When Rb2ZnI4 (space group P21/m) is calculated with r2SCAN, the ΔH_f is -1.32 eV/atom.
We ran r2SCAN on Zr3GaBiN2 (space group Imm2) and found that its ΔH_f is -1.16 eV/atom.
We ran r2SCAN on BaLaAlO4 (space group P212121) and found that its ΔH_f is -3.41 eV/atom.
When Zn6Sc5N9 (space group R-3m) is calculated with r2SCAN, the ΔH_f is -1.09 eV/atom.
When Heusler Ru2HfSn (space group Fm-3m) is calculated with r2SCANh, the ΔH_f is -0.81 eV/atom.
When Ca5Pd2Au (space group I4/mcm) is calculated with r2SCAN, the ΔH_f is -0.64 eV/atom.
When CsMg6Ti11Cd3ZnB30 (space group P31m) is calculated with r2SCAN, the ΔH_f is -0.71 eV/atom.
We ran r2SCAN+rVV10 on CaHf2SnS6 (space group Pmc21) and found that its ΔH_f is -1.65 eV/atom.
We ran r2SCAN on Zn2O(CN2) (space group P-4m2) and found that its ΔH_f is -0.63 eV/atom.
We ran r2SCAN on CrMnB8 (space group P2/m) and found that its ΔH_f is -0.25 eV/atom.
We ran r2SCAN on Mg4PtF12 (space group P21212) and found that its ΔH_f is -3.10 eV/atom.
We ran r2SCAN on Th3ScAl8 (space group P6/mmm) and found that its ΔH_f is -0.43 eV/atom.
When ScTiSb (space group P4/nmm) is calculated with r2SCAN+rVV10, the ΔH_f is -0.83 eV/atom.
When MgZn2N2 (space group P-3m1) is calculated with r2SCANh, the ΔH_f is -0.33 eV/atom.
We ran r2SCAN on HfGa (space group Cmcm) and found that its ΔH_f is -0.61 eV/atom.
We ran r2SCAN+U on AlWO5 (space group C2/c) and found that its ΔH_f is -2.26 eV/atom.